First-principles data

At the r2SCAN level, the Mo-N pair (Mo on Cu's site and interstitial N) in Cu (space group Fm-3m) (108-site supercell) (remark: not checked against measurements; only an order of magnitude, with no vibrational entropy) shows a log₁₀ K_pair at 100 °C (dilute-limit equilibrium ratio of pair concentration to the product of isolated-solute concentrations, all per host atom) of 19.2 and a log₁₀ K_pair at 400 °C (dilute-limit equilibrium ratio of pair concentration to the product of isolated-solute concentrations, all per host atom) of 11.0.
At the r2SCAN level, the complex formed by two interstitial oxygen atoms in aluminum (space group Fm-3m) (108-site supercell) (remark: not checked against measurements; only an order of magnitude, with no vibrational entropy) shows a log₁₀ K_pair at 100 °C (dilute-limit equilibrium ratio of pair concentration to the product of isolated-solute concentrations, all per host atom) of 4.8 and a log₁₀ K_pair at 400 °C (dilute-limit equilibrium ratio of pair concentration to the product of isolated-solute concentrations, all per host atom) of 2.9.